Calculated properties

We ran r2SCAN meta-GGA on a neutral Y-on-Sc antisite (site 1 of 2) in Y2Sc4AlN7 [R-3m] (42-atom cell) and found that its average outward breathing displacement of the defect's nearest neighbours is 0.071 Å and its maximum host-atom displacement is 0.074 Å. We ran r2SCAN meta-GGA on a neutral vacant Ga site (site 2 of 2) in In5Ga3Te8 [I4/mmm, no. 139] (32-atom cell) and found that its average outward breathing displacement of the defect's nearest neighbours is 0.064 Å and its maximum host-atom displacement is 0.077 Å. We ran r2SCAN meta-GGA on a neutral Pd vacancy in PtPd3Cu3 [R-3] (28-atom cell) and found that its average outward breathing displacement of the defect's nearest neighbours is -0.042 Å and its maximum host-atom displacement is 0.119 Å. When a neutral vacant La site in LaRh2GaGe [I4mm, no. 107] (25-atom cell) is calculated with r2SCAN meta-GGA, the average outward breathing displacement of the defect's nearest neighbours is 0.000 Å and the maximum host-atom displacement is 0.061 Å.